DFT results

- Sr₃As₄ (Fdd2), Sn-on-As substitution, 16b position, fractional coordinates 0.09, 0.5, 0.0, optimal growth conditions for forming the defect: r2SCAN+rVV10 with HSE06 band edges formation energy with Fermi level in mid gap 1.31 eV